First-principles data

Calculations on the (10-1) face of Fe2B2O5 (P-1, #2) (top layer O, then Fe, B and O, from the bulk band edges) with r2SCAN+U yield an electron affinity of 2.05 eV.

With hybrid DFT (HSE06), we obtain for the (001) surface of Nb2Rh2GaSb (I-42d) (ending in half a plane of Rh over Nb2GaSb, from the bulk band edges) an electron affinity of 3.60 eV.

With hybrid DFT (HSE06), we obtain for the (010) face of CaKBr3 (Pnma, #62) (top layer a half-occupied layer of KBr, then Br, from the bulk band edges) an electron affinity of 1.32 eV.

With r2SCAN+U, we obtain for the (110) face of NiCuO2 (C2/m, #12) (top layer O, then CuNi, from the bulk band edges) an electron affinity of 5.50 eV.

Calculations on the (110) face of CrFeMgO4 (Imma, #74) (top layer a half-occupied layer of Mg, then 2 O, from the bulk band edges) with hybrid DFT (HSE06) yield an electron affinity of 3.02 eV.

Calculations on the (10-1) face of Ta2SrO6 (C2/m, #12) (top layer O, then O and Ta, from the bulk band edges) with DFT (r2SCAN) yield an electron affinity of 2.66 eV.

Calculations on the (101) face of PdNiBaO4 (Imma, #74) (top layer a half-occupied layer of Ni, then Ba, from the bulk band edges) with r2SCAN+U yield an electron affinity of 1.11 eV.

With hybrid DFT (HSE06), we obtain for the (100) surface of Sn6SiO8 (F-43m) (ending in 2 O over 4 Sn, from the bulk band edges) an electron affinity of 3.98 eV.